Task: estimate the r²SCAN + spin-orbit coupling result for AlS in Imm2, #44.
Answer: spin-splitting energy ΔE (VB) 23 meV and magnitude of the conduction-band spin splitting 5 meV

Task: estimate the r²SCAN+rVV10 result for K₃Tm₃ZrS₈ in R3̄m, #166.
Answer: first-neighbor distance r(Zr–S) 2.60 angstrom, first-neighbor distance r(Tm–S) 2.69 angstrom and first-neighbor distance r(K–S) 3.15 angstrom

Q: What does DFT (r2SCAN) give for Ti5CSb3 in P63/mcm?
A: The interband ε_2 averaged over 800–2500 nm is 35.

Task: estimate the r²SCAN+U result for DyCu3Mn4O12 in Im-3 (remark: 4f moments left out).
Answer: logarithmic derivative of the magnetic moment with respect to volume 0.75 and hydrostatic bulk modulus 221 GPa

Q: What does DFT (r2SCAN) give for Mn₃Pd₇ in C2/m, #12?
A: The formation energy from the elements is -0.41 eV per atom.

Q: What does hybrid DFT (HSE06) give for Ag₃TaO₄ in C2/c, #15?
A: The calculated VBM–CBM gap is 1.94 eV.

Q: What does DFT (r2SCAN) give for Pa₂Ru₆P in Fm3̄m, #225?
A: The DOS(E_F) (with SOC) is 0.48 per eV per atom.

Q: What does DFT (r2SCAN) give for Ca₂ZnGa₂ in C2/m, #12?
A: The C46 is 4.0 GPa.

Task: estimate the r²SCAN+rVV10 result for C₉H₄ClNO₄ in P2₁/c, #14.
Answer: C 2p orbital occupancy per atom 2.6, VBM-referenced center of mass of the occupied C 2p partial DOS -5.02 eV, H 1s orbital occupancy per atom 0.7, VBM-referenced center of mass of the occupied H 1s partial DOS -5.43 eV, O 2p orbital occupancy per atom 4.3 and VBM-referenced center of mass of the occupied O 2p partial DOS -4.03 eV

Q: What does r²SCAN+rVV10 give for Sb₂SeSI₂ in Pm, #6?
A: The formation energy from the elements is -0.34 eV per atom.

Q: What does DFT (r2SCAN) give for NiIrVS₄ in Imma, #74?
A: The magnetic moment on the nickel atom is -0.97 Bohr magnetons and the magnetic moment on the vanadium atom is 1.57 Bohr magnetons.

Q: What does r²SCAN+rVV10 give for K₄CePu₃S₈ in R3̄m, #166?
A: The net magnetic moment μ is 1.00 Bohr magnetons per atom.

Task: estimate the DFT (r2SCAN) result for Pd₂Cu₂Au₅ in P1̄, #2.
Answer: formation energy from the elements -0.08 eV per atom

Q: What does DFT (r2SCAN) give for BaPtV₂O₈ in C2/m, #12?
A: The electron effective mass is 1.80 m₀.

Task: estimate the DFT (r2SCAN) result for BaAu5 in P6/mmm.
Answer: shear modulus G 17.0 GPa, Young modulus 47.9 GPa, Poisson's ratio σ 0.41, density ρ 14 g/cm3, hydrostatic bulk modulus 88.9 GPa and universal anisotropy index (5G_V/G_R + K_V/K_R − 6) 0.60

Q: What does r²SCAN+rVV10 give for BaSrCu in Pm, #6?
A: The intraband plasma frequency is 1.72 eV, the Fermi-surface rms average of v_F is 2.97 ×10⁵ m/s, the electrical resistivity times electron MFP is 54.3 ×10⁻¹⁶ Ω m², the ħω_p,min is 1.56 eV, the max. plasma freq. is 1.79 eV and the electrical resistivity times electron mean free path (ρ·λ) for transport along the best axis is 49.1 ×10⁻¹⁶ Ω m².

Task: estimate the DFT (r2SCAN) result for Pd₁₃In₂ in P1̄, #2.
Answer: V_zz at the In nucleus 3.26 ×10²¹ V/m², quadrupole asymmetry parameter for indium 0.61, In NQCC (absolute value) 60.9 MHz and highest In NQR frequency 9.83 MHz

Q: What does DFT (r2SCAN) give for KBePaS4 in P21/m?
A: The formation energy from the elements is -1.60 eV per atom.

Task: estimate the DFT (r2SCAN) result for V₄WRu₅ in P4/mmm, #123.
Answer: ρ × λ (worst axis) 19.9 ×10⁻¹⁶ Ω m² and spin polarization of the current 14 %

Q: What does r²SCAN shifted to the HSE06 gap give for PdSnF₆ in P3̄1c, #163?
A: The index of refraction at 589 nm for light polarized perpendicular to the c-axis is 1.57 and the refractive index along the c axis at 589 nm is 1.61.

Q: What does r²SCAN+rVV10 give for Na₂U₃Se₈ in C2/m, #12?
A: The depth of the other spin channel's band edge below the valence band maximum is 0.80 eV and the absolute difference between majority- and minority-spin CBM energies is 0.34 eV.

Q: What does DFT (r2SCAN) give for V₃Mo₆Cr₂ in C2/m, #12?
A: The largest local spin moment inside an integration sphere is 2.11 Bohr magnetons.

Q: What does r²SCAN+U give for Ba3U4O12 in C2/m?
A: The splitting between the top valence band and the next same-spin band is 0.00 eV.

Task: estimate the DFT (r2SCAN) result for Ag₄F₃ in Amm2, #38.
Answer: Ag 4d partial density of states at the Fermi level per eV per Ag atom 0.22 and F 2p partial density of states at the Fermi level per eV per F atom 0.15

Task: estimate the DFT (r2SCAN) result for TaGe₂ in P4/nmm, #129.
Answer: V_zz at the Ta nucleus -11.3 ×10²¹ V/m², quadrupole asymmetry parameter for tantalum 0.00, Ta NQCC (absolute value) 868 MHz and highest Ta NQR frequency 186 MHz

Q: What does DFT (r2SCAN) give for CsEuO2 in P63/mmc?
A: The O NQCC (absolute value) is 0.850 MHz and the highest O NQR frequency is 0.255 MHz.

Q: What does DFT (r2SCAN) give for La2GaSbO7 in Imma?
A: The bulk modulus B is 172 GPa.

Task: estimate the DFT (r2SCAN) result for AgPuRuO₆ in C2/c, #15.
Answer: calculated fundamental gap including spin–orbit effects 0.00 eV

Q: What does DFT (r2SCAN) give for BaPt₃Si in P4mm, #99?
A: The first-neighbor distance r(Pt–Si) is 2.35 angstrom and the first-neighbor distance r(Ba–Pt) is 3.09 angstrom.

Task: estimate the r²SCAN+rVV10 result for Tl₆SnBr₈ in R3̄, #148.
Answer: ΔE(VB1–VB2) 0.47 eV

Task: estimate the r²SCAN+rVV10 result for BaAuScTe₃ in C2/m, #12.
Answer: volume per atom 30.8 Å³/atom

Task: estimate the DFT (r2SCAN) result for Zr₂Se in P6₃/mmc, #194.
Answer: average net Bader charge per Zr atom 0.65 e and average net Bader charge per Se atom -1.30 e